Calculated properties

We ran a mean-field microkinetic model on r2SCAN+rVV10//rev-vdW-DF2 (worse than guessing on published processes) on thermal ALD of TiSi2 on Si/Ti-terminated C54-TiSi2(131) (axes a < b < c) from Ti(N(CH3)2)4, then SiCl4, then H2 (doses: 10 Pa for 2 s then 100 Pa for 10 s then 100 Pa for 10 s, with 5 s purges) (remark: this model missed its lab check; the model has no sink for the precursor's carbon, so any that stays limits growth; saturation is unsure, as dense layers rebuild the surface; no growth of TiSi2, with solid Si3N4 favoured; that may be false, as this functional puts deposition too far uphill; not yet steady) and found that its net number of Si atoms deposited per unit area per cycle at 400 °C is 0.10 atoms/nm² and its net number of Ti atoms deposited per unit area per cycle at 400 °C is 0.032 atoms/nm².
We ran a mean-field microkinetic model on r2SCAN+rVV10//rev-vdW-DF2 (worse than guessing on published processes) on thermal ALD of Ti5Si3 on Si/Ti-terminated Ti5Si3(0001) from Ti(CH3)Cl3, then Si2Cl6, then H2 (doses: 10 Pa for 2 s then 100 Pa for 10 s then 100 Pa for 10 s, with 5 s purges) (remark: this model missed its lab check; growth from the precursor alone may be false; the model has no sink for the precursor's carbon, so any that stays limits growth; some by-products' volatility is assumed; saturation is unsure, as dense layers rebuild the surface; no growth of Ti5Si3, with solid TiC favoured; that may be false, as this functional puts deposition too far uphill) and found that its net number of Si atoms deposited per unit area per cycle at 100 °C is 0.00 atoms/nm², its net number of Ti atoms deposited per unit area per cycle at 100 °C is 0.00 atoms/nm², its net number of Si atoms deposited per unit area per cycle at 300 °C is 0.0068 atoms/nm², its net number of Ti atoms deposited per unit area per cycle at 300 °C is 0.00 atoms/nm², its net number of Si atoms deposited per unit area per cycle at 400 °C is 0.00 atoms/nm² and its net number of Ti atoms deposited per unit area per cycle at 400 °C is 0.00 atoms/nm².